amorphous SiO2 surface with an OH density of 4.1 nm⁻², reaction O-H* + HfCp2Me2 → O-Hf(C5H5)2Me* + CH4 (HfCp2Me2 = bis(cyclopentadienyl)dimethylhafnium) at a full inhibitor layer of trimethoxy(propyl)silane (bound by Si(nPr)(OMe)3 + H* → SiC5H13O2* + CH4O; 2.8 per nm²), less one molecule per cell,, supercell area 1.45 nm², p_gas = 10 Pa | transition-state theory on optB88-vdW//r2SCAN+rVV10 (remark: not checked against measurements; one patch of a glass that a learned potential made; the slab has a lower form; with estimated vibrations) | Arrhenius activation energy of the reaction from the adsorbed state (250 °C): 0.88 eV | log10 of the rate constant of the reaction from the adsorbed state in s⁻¹ (250 °C): 2.4 | log10 of the reverse rate constant in s⁻¹ (250 °C): -13.6 | Arrhenius activation energy of desorption of the gaseous product (250 °C): 0.34 eV | log10 of the rate constant of desorption of the gaseous product in s⁻¹ (250 °C): 9.3 | log10 of the reaction probability per collision (250 °C): -6.1
Ru (0001), bare, reaction Hf(MeCp)2Me(OMe) → C14H19HfO* + H* (by C-H scission; Hf(MeCp)2Me(OMe) = methoxo(methyl)bis(methylcyclopentadienyl)hafnium) at a full inhibitor layer of (dimethylamino)trimethylsilane (bound by SiMe3(NMe2) → SiC5H14N* + ½ H2; 1.9 per nm²), supercell area 1.57 nm², p_gas = 10 Pa | transition-state theory on r2SCAN+rVV10 (remark: not checked against measurements; an unconfirmed saddle; the inhibitors move aside, over an unknown barrier; with estimated vibrations) | Arrhenius activation energy of the reaction from the adsorbed state (250 °C): 0.41 eV | log10 of the prefactor of the reaction from the adsorbed state in s⁻¹ (250 °C): 10.5 | log10 of the rate constant of the reaction from the adsorbed state in s⁻¹ (250 °C): 6.5 | log10 of the reverse rate constant in s⁻¹ (250 °C): 9.2 | log10 of the reaction probability per collision (250 °C): -6.7
Cu (111), bare, reaction [C2H3O2]* + Ru(dmbd)(CO)3 → [C2H3O2]Ru(dmbd)(CO)2* + CO (Ru(dmbd)(CO)3 = tricarbonyl(2,3-dimethylbutadiene)ruthenium) at a full inhibitor layer of acetic acid (bound by AcOH → C2H3O2* + ½ H2; 6.7 per nm²), supercell area 1.48 nm², p_gas = 10 Pa | transition-state theory on r2SCAN+rVV10 (remark: not checked against measurements; an unconfirmed saddle; with estimated vibrations) | Arrhenius activation energy of the reaction from the adsorbed state (250 °C): 2.01 eV | log10 of the prefactor of the reaction from the adsorbed state in s⁻¹ (250 °C): 11.1 | log10 of the rate constant of the reaction from the adsorbed state in s⁻¹ (250 °C): -8.3 | log10 of the reverse rate constant in s⁻¹ (250 °C): 8.7 | log10 of the reaction probability per collision (250 °C): -23.6
(0001)-oriented hexagonal La2O3 with a hydroxyl-terminated surface carrying 10.0 OH sites per nm², reaction O-H* + SiMe3(NMe2) → O-SiMe3* + HNMe2 (SiMe3(NMe2) = (dimethylamino)trimethylsilane), supercell area 1.20 nm², p_gas = 10 Pa | transition-state theory on ωB97M-V//r2SCAN+rVV10 (remark: r2SCAN+rVV10 missed its lab check on sticking probabilities; the slab has a lower form; the surface has many forms, and lower ones may exist) | Arrhenius activation energy of the reaction from the adsorbed state (250 °C): 1.03 eV | log10 of the rate constant of the reaction from the adsorbed state in s⁻¹ (250 °C): 0.8 | log10 of the reverse rate constant in s⁻¹ (250 °C): -8.9 | log10 of the reaction probability per collision (250 °C): -10.7
amorphous HfO2 surface with an OH density of 6.7 nm⁻², reaction MoO2Cl2 → MoO2Cl* + Cl* at a full inhibitor layer of trimethoxy(propyl)silane (bound by Si(nPr)(OMe)3 + H* → SiC5H13O2* + CH4O; 2.5 per nm²), supercell area 1.19 nm², p_gas = 10 Pa | transition-state theory on rev-vdW-DF2//r2SCAN+rVV10 (remark: not checked against measurements; from a constrained structure, not a true saddle; one patch of a glass that a learned potential made; the top may be a constrained point on the way into the layer; with estimated vibrations) | Arrhenius activation energy of the reaction from the adsorbed state (400 °C): 0.48 eV | log10 of the rate constant of the reaction from the adsorbed state in s⁻¹ (400 °C): 8.6 | log10 of the forward rate per site in s⁻¹, ignoring the reverse reaction (400 °C): -2.2
amorphous Si3N4 surface with 4.3 NH2 nm⁻² and 4.3 NH nm⁻², reaction N-H* + SiMe2(tBu)(NMe2) → N-SiMe2(tBu)* + HNMe2 (SiMe2(tBu)(NMe2) = (tert-butyl)(dimethylamino)dimethylsilane), supercell area 1.16 nm², p_gas = 10 Pa | transition-state theory on optB88-vdW//r2SCAN+rVV10 (remark: r2SCAN+rVV10 missed its lab check on sticking probabilities; its edge-sharing tetrahedra may be unusually reactive; one patch of a glass that a learned potential made; the slab has a lower form) | Arrhenius activation energy of the reaction from the adsorbed state (250 °C): 1.56 eV | log10 of the rate constant of the reaction from the adsorbed state in s⁻¹ (250 °C): -3.9 | log10 of the reverse rate constant in s⁻¹ (250 °C): -5.6 | log10 of the reaction probability per collision (250 °C): -15.2
W (110), bare, reaction HfCl4 → HfCl3* + Cl* at a full inhibitor layer of pentanenitrile (bound by BuCN → C5H8N* + ½ H2; 2.7 per nm²), supercell area 1.48 nm², p_gas = 10 Pa | transition-state theory on r2SCAN+rVV10 (remark: not checked against measurements; from a constrained structure, not a true saddle; the top may be a constrained point on the way into the layer; with estimated vibrations) | Arrhenius activation energy of the reaction from the adsorbed state (250 °C): 0.27 eV | log10 of the prefactor of the reaction from the adsorbed state in s⁻¹ (250 °C): 12.1 | log10 of the rate constant of the reaction from the adsorbed state in s⁻¹ (250 °C): 9.4 | log10 of the reverse rate constant in s⁻¹ (250 °C): 5.5 | log10 of the forward rate per site in s⁻¹, ignoring the reverse reaction (250 °C): 1.1
bare TiN(100), reaction MoO2Cl2 → MoO2Cl* + Cl* at a full inhibitor layer of HCOOH (bound by HCOOH → CHO2* + ½ H2; 5.6 per nm²), less one molecule per cell,, 1.78 nm² cell, gas at 10 Pa | transition-state theory on r2SCAN+rVV10 (remark: not checked against measurements; from a constrained structure, not a true saddle; with estimated vibrations) | Arrhenius activation energy of the reaction from the adsorbed state (400 °C): 0.24 eV | log10 of the prefactor of the reaction from the adsorbed state in s⁻¹ (400 °C): 13.2 | log10 of the rate constant of the reaction from the adsorbed state in s⁻¹ (400 °C): 11.5 | log10 of the reverse rate constant in s⁻¹ (400 °C): 12.1 | log10 of the forward rate per site in s⁻¹, ignoring the reverse reaction (400 °C): 4.2
amorphous Al2O3 surface with an OH density of 7.2 nm⁻², reaction [C5HF6O2]* + Mo(CO)6 → [C5HF6O2]Mo(CO)5* + CO at a full inhibitor layer of hexafluoroacetylacetone (enol) (bound by Hhfac + OH* → C5HO2F6* + H2O; 2.7 per nm²), less one molecule per cell,, supercell area 1.11 nm², p_gas = 10 Pa | transition-state theory on rev-vdW-DF2//r2SCAN+rVV10 (remark: not checked against measurements; one patch of a glass that a learned potential made; the slab has a lower form; with estimated vibrations) | Arrhenius activation energy of the reaction from the adsorbed state (250 °C): 1.92 eV | log10 of the rate constant of the reaction from the adsorbed state in s⁻¹ (250 °C): -6.3 | log10 of the reverse rate constant in s⁻¹ (250 °C): 11.1 | log10 of the reaction probability per collision (250 °C): -20.4
hydroxylated monoclinic ZrO2(-111), with 4.5 bridging OH per nm², reaction C4H12NOSi* + H2 → C4H13NOSi + H* at a full inhibitor layer of bis(dimethylamino)dimethylsilane (bound by SiMe2(NMe2)2 + H* → SiC4H12N* + C2H7N; 2.3 per nm²), 1.33 nm² cell, gas at 10 Pa | transition-state theory on HSE06-D3(BJ)//r2SCAN+rVV10 (remark: r2SCAN+rVV10 missed its lab check on layers' densities and losses; a higher saddle may lie on the way; with estimated vibrations) | Arrhenius activation energy of the reaction from the adsorbed state (250 °C): 1.72 eV | log10 of the rate constant of the reaction from the adsorbed state in s⁻¹ (250 °C): -5.0 | log10 of the reverse rate constant in s⁻¹ (250 °C): 12.5 | log10 of the reaction probability per collision (250 °C): -23.0
bare Pt(111), reaction MoCl5 → MoCl4* + Cl* at a full inhibitor layer of ethanol (bound by EtOH → C2H5O* + ½ H2; 4.2 per nm²), less one molecule per cell,, 1.67 nm² cell, gas at 10 Pa | transition-state theory on r2SCAN+rVV10 (remark: not checked against measurements; from a constrained structure, not a true saddle; the inhibitors move aside, over an unknown barrier; with estimated vibrations) | Arrhenius activation energy of the reaction from the adsorbed state (400 °C): 0.44 eV | log10 of the prefactor of the reaction from the adsorbed state in s⁻¹ (400 °C): 13.2 | log10 of the rate constant of the reaction from the adsorbed state in s⁻¹ (400 °C): 9.9 | log10 of the reverse rate constant in s⁻¹ (400 °C): 10.3 | log10 of the forward rate per site in s⁻¹, ignoring the reverse reaction (400 °C): 4.1
amorphous MoO3 with 4.1 OH/nm² (model of the native oxide on Mo), reaction O-H* + HfCl4 → O-HfCl3* + HCl, supercell area 1.46 nm², p_gas = 10 Pa | transition-state theory on r2SCAN+rVV10 (remark: this method missed its lab check on sticking probabilities; one patch of a glass that a learned potential made) | Arrhenius activation energy of the reaction from the adsorbed state (250 °C): 0.34 eV | log10 of the prefactor of the reaction from the adsorbed state in s⁻¹ (250 °C): 12.6 | log10 of the rate constant of the reaction from the adsorbed state in s⁻¹ (250 °C): 9.3 | log10 of the reverse rate constant in s⁻¹ (250 °C): 11.7 | log10 of the reaction probability per collision (250 °C): -0.1